Task: estimate the r2SCAN result for O9Pb3SnTi2 (Cmmm) (remark: doubtful).
Answer: effective mass of electrons 1.30 m_e

Q: What does PBEsol give for delafossite AgN2Ta ((11-20) in-plane biaxial strain of +1%)?
A: The effective mass of electrons is 0.32 m_e.

Q: What does GFN1-xTB (tight binding) give for ZrTi3O8 (Cmmm) (-1.6% biaxial strain in the (010) plane) (remark: doubtful)?
A: The effective mass of electrons is 1.52 m_e.

Task: estimate the PBE result for AgLuS2 (I41/amd) ((100) in-plane biaxial strain of +1.6%).
Answer: effective mass of electrons 0.26 m_e

Task: estimate the LDA result for Ge3Si7 (Cm) (+2% biaxial strain in the (100) plane, other dimensions held).
Answer: effective mass of electrons 0.25 m_e

Q: What does PBEsol give for BClN2Na4 (P4/mmm)?
A: The effective mass of electrons is 0.65 m_e.

Task: estimate the PBE result for Cd3HgS6Zn2 (Cm).
Answer: effective mass of electrons 0.11 m_e

Q: What does WC give for Ba3ZrHf2O9 (P4/mmm)?
A: The effective mass of electrons is 0.49 m_e.

Task: estimate the PBEsol result for rock-salt MgS (Fm-3m) (+2.25% biaxial strain in the (111) plane).
Answer: effective mass of electrons 0.34 m_e

Q: What does AM05 give for Li4AsH (I41/a) (-2.25% uniaxial strain along [001], other dimensions held)?
A: The effective mass of electrons is 0.31 m_e.

Task: estimate the mBJ result for LuO3Y (P-3m1).
Answer: effective mass of electrons 1.10 m_e

Q: What does PBEsol give for O6PbSrTi2 (P4mm) (lattice parameters set to BaSrTi2O6 values) (remark: doubtful)?
A: The effective mass of electrons is 0.72 m_e.

Task: estimate the PBEsol+SOC result for HgF2 (Fm-3m) (at 2.5 GPa).
Answer: effective mass of electrons 0.27 m_e

Q: What does PBE give for ordered LiTa0.5Nb0.5O3 (R3) (remark: doubtful)?
A: The effective mass of electrons is 1.26 m_e.

Q: What does PBEsol give for ordered Hf0.5Zr0.5O2 (P21) ((010) in-plane biaxial strain of +3.6%) (remark: doubtful)?
A: The effective mass of electrons is 2.44 m_e.

Q: What does PBE give for a two-dimensional crystal of ordered WSe1.5S0.5 (biaxial strain ε∥ = +1%)?
A: The effective mass of electrons is 0.32 m_e.

Task: estimate the LDA result for MgZnCl4 (C2/m) (+3.6% biaxial strain in the (100) plane, other dimensions held).
Answer: effective mass of electrons 0.41 m_e

Task: estimate the optB88-vdW result for F2I2LiY (R3m).
Answer: effective mass of electrons 2.55 m_e

Q: What does PBEsol+D3 give for ordered Cd0.25Zn0.75Se0.5Te0.5 (P-4m2)?
A: The effective mass of electrons is 0.06 m_e.

Q: What does PBEsol give for CdPO3 (R3) (remark: doubtful)?
A: The effective mass of electrons is 1.53 m_e.

Task: estimate the LDA result for ordered Mg0.375Zn0.625O (Imm2) ((010) in-plane biaxial strain of +0.75%).
Answer: effective mass of electrons 0.23 m_e

Task: estimate the PBE result for CaGaGeH (P3m1) ((0001) in-plane biaxial strain of -1%) (remark: doubtful).
Answer: effective mass of electrons 0.22 m_e

Q: What does r2SCAN give for C2SiTi (P3m1) (remark: doubtful)?
A: The effective mass of electrons is 0.95 m_e.

Task: estimate the r2SCAN result for BaMoS4 (I41/a).
Answer: effective mass of electrons 1.21 m_e